DFT results

Compound, Symmetry, System, Method, Remark, Result, measured
scheelite-type barium tungstate, "I4₁/a, tetragonal", starting from the C2/c structure, r2SCAN, -, incompressibility 64 GPa, bulk modulus 57 GPa
GaSbSr, "P3m1, trigonal", -, PET-OMAD-S (machine-learned potential), -, average volume per atom 28.4 A^3/atom, -
ordered Sn₀.₃₇₅Si₀.₁₂₅Ge₀.₅, "Cm, monoclinic", -, r2SCAN, without LO-TO splitting, highest-frequency Γ mode without LO–TO splitting 344 cm^-1, -
InGaPAs, Pmm2, "-3.6% uniaxial strain along [001], other dimensions held", r2SCAN, -, elastic strain energy 11.17 meV per atom; uniaxial tensile stress (negative in compression) -4.051 GPa, -
AgAs₂BaCu, "I-4m2, tetragonal", -, PBEsol, -, density of states within about 0.2 eV of the Fermi energy 0.421 states/eV per atom; free-carrier plasma energy averaged over all directions 3.192 eV; unscreened plasma energy in the basal plane 3.200 eV; unscreened plasma frequency along c 3.174 eV; ρ0λ averaged over transport directions 22.96 10⁻¹⁶ Ω m²; in-plane ρ0 × λ (⊥ c) 23.81 10⁻¹⁶ Ω m², -
As₆Bi₂Sn₃, "R3m, rhombohedral", -, SevenNet-l3i5 (machine-learned potential), without LO-TO splitting, highest-frequency Γ mode without LO–TO splitting 166 cm^-1, -
Ba2ZnF6, P-3m1, "+1.5% uniaxial strain along [0001], other dimensions held", N12, -, mean high-frequency relative permittivity 2.540; directionally averaged long-wavelength refractive index 1.594; double refraction (ne − no) -0.003, -
Cu₂LiSe₄V, "P-42m, tetragonal", -, PET-OMAD-S (machine-learned potential), -, average volume per atom 23.0 A^3/atom, -